Simulation summary

r2SCAN gives an In atom (bonded to 5 O and 1 H; to 6 O without the defect; 1.95 Å from the defect) at interstitial H (charge -1; as H on metal; nearest metals Zn at 1.7 Å, In at 2.0 Å, Zn at 2.7 Å, In at 2.8 Å and Zn at 2.9 Å) in amorphous In-Zn oxide (In:Zn = 1:2) (remark: such values missed their lab check, which had only other elements; a learned potential made the glass; usually not the lowest form at this charge; includes a lasting rearrangement of the glass) a C_Q(¹¹⁵In) of 106 MHz and an electric field gradient asymmetry parameter of 0.43.

LAK on r²SCAN geometries predicts that an In atom (neighbours O at 2.00, 2.05, 2.09 and 2.13 Å; nearest metal Zn at 3.16 Å; 3.96 Å from the defect) at interstitial H (charge +1; as a hydroxyl; nearest metals In at 2.6 Å, In at 2.7 Å, In at 2.8 Å, In at 2.9 Å and In at 3.1 Å) in non-crystalline In-Zn oxide of metal composition In:Zn = 5:1 (remark: such values missed their lab check, which had only other elements; a learned potential made the glass) has a C_Q(¹¹⁵In) of -257 MHz and an electric field gradient asymmetry parameter of 0.39.